First-principles data

| Crystal | Symmetry | Case | Theory | Remark | Theoretical band gap [eV] | expt. |
|---|---|---|---|---|---|---|
| tetragonal Ti₃Ru₂ | P4/mmm | (1 0 1) face, 11.9 Å thick layer | GGA-PBEsol | - | 0.00 | - |
| cubic Zr₃Al₂O | P4₁32 | (0 0 1) face, 3.7 Å thick layer | r2SCAN+rVV10 | - | 0.00 | - |
| orthorhombic bromine(I) chloride | Cmcm | - | DD-PBE0 | - | 3.22 | - |
| monoclinic YTiCu₃Pd₃ | Pm | - | r²SCAN | - | 0.00 | - |
| hexagonal Ti₆Ga₂As | P-62m | - | rMS-RPBEl | - | 0.00 | - |
| iron monoarsenide | - | (001) film, approx. thickness 9 Å, Bi instead of the outermost As | GGA-PBEsol | - | 0.00 | - |
| Zr2N2Se | P63/mmc | (10-11) surface, 12.2 Å film | HISS | - | 2.14 | - |
| orthorhombic RaAg₂SnS₄ | I222 | (0 1 0) face, 7.2 Å thick layer | HSE12s | - | 2.85 | - |
| cubic Pd₃Cd | Pm-3m | - | OFR2 | - | 0.00 | - |
| Sr2Au2Bi | P4/mbm | - | GGA-PBEsol | - | 0.00 | - |
| monoclinic PbSnS₂ | C2/m | (0 1 0) face, 6.2 Å thick layer | HISS | - | 0.87 | bulk PbSnS2 (Pnma): optical gap = 1.05 eV |
| trigonal ordered TaW₄.₅Mo₀.₅ | P-3m1 | (10-10) face, 7.8 Å thick layer | r2SCAN+D3(BJ)-ATM | - | 0.00 | - |
| FrLuS2 | - | (11-20) film, about 8 Å thick (on the ordered crystal's own axes) | HISS | - | 3.54 | - |
| tetragonal CdIn₂GeN₄ | I-42m | - | HSE | - | 1.23 | - |
| tetragonal Ta₅Rh₄Pt | P4/mmm | (1 0 1) face, 5.6 Å thick layer | HSE | - | 0.00 | - |
| trigonal SrPtWO₆ | P312 | (11-20) face, 5.2 Å thick layer | HSE | doubtful: a missing or small moment may come from starting with too little spin, or none | 1.56 | - |
| Mg3Y3Cu2Ga | P-62m | - | HSE | - | 0.00 | - |
| Ni₄S | - | (001) film, approx. thickness 10 Å, Cu instead of the outermost Ni | r²SCAN | - | 0.00 | - |
| Pt2Co3Ru3Al8 | I4/mmm | - | GGA-PBEsol | - | 0.00 | - |
| tetragonal Gd₂AgZn | P4/mmm | (1 1 0) face, 5.1 Å thick layer | r²SCAN | - | 0.00 | - |
| tetragonal ScZrGe | P4/nmm | - | HSE | - | 0.00 | - |
| orthorhombic Rh₂MoWO₁₀ | Pmm2 | - | HSE | - | 0.00 | - |
| orthorhombic AgCu₆ | Immm | (0 1 0) face, 8.7 Å thick layer | vdW-DF3-opt1 | - | 0.00 | - |
| rhombohedral Cu₃Si₂ | R-3m | - | HSE | - | 0.00 | - |
| Ta2W | Cmcm | - | r²SCAN | - | 0.00 | - |
| DyNiIn2 | Cmcm | - | LDA (VWN) | - | 0.00 | - |
| rhombohedral Ta₃W₃Al₂ | R32 | - | SCAN | - | 0.00 | - |
| CaAg2S2 | P-3m1 | (11-20) surface, 10.3 Å film | r²SCAN | - | 1.37 | - |
| monoclinic MgGaVS₃Se | Cm | - | HSE | - | 2.12 | - |
| Zr2Ge | - | (101) film, about 10 Å thick, with Si for the outermost Ge | HSE | - | 0.00 | - |
| orthorhombic RbUAuTe₃ | Cmcm | (1 1 0) face, 4.2 Å thick layer | HISS | - | 1.65 | - |
| Sc4Au3In | R-3m | (11-20) surface, 7.2 Å film | r²SCAN | - | 0.00 | - |